When orthorhombic Al4 C1 O2 S2 (space group Cmc2₁, No. 36) is calculated with MACE-MPA-0+D3(BJ) (machine-learned potential) (remark: doubtful: the cell and its end members may not have kept one structure), the energy of mixing from Al4CO4 and Al4CS4 in the Cmc21 structure is 80.65 meV/atom.
We ran LDA on monoclinic Al8 C2 O1 S7 (space group Cm, No. 8) (remark: doubtful: the cell and its end members may not have kept one structure) and found that its energy of mixing from Al4CO4 and Al4CS4 in the Cmc21 structure is 68.95 meV/atom.